Simulation summary

Within r2SCAN+rVV10, a dangling bond of Si3≡Si• type near the Si(001)/HfO₂ interface (0.7 Å into the Si from interface 2, the lower (001) face of Si against HfO2, total charge 0, reaction: Si-F + H2O → Si-OH + HF) (remark: one path at one site in one model; an end point may not be fully relaxed; more than one step, with one saddle converged; not checked against measurements) is found to have an energy of the transition state relative to the neutral passivated site alone and H2O in the gas of -0.19 eV.
Within RPBE, a Si dangling bond (backed by three Si, a centre of the Pb family) near the interface of interface between SiO₂ and Si(001) in model 3 (0.9 Å into the Si from interface 1, total charge 0, reaction: Si-H + H2O → Si-OH + H2) (remark: one path at one site in one model; not checked against measurements) is found to have an energy of the transition state relative to the neutral passivated site alone and H2O in the gas of 1.85 eV and an energy of the final state relative to the neutral passivated site alone and H2O in the gas of 0.16 eV.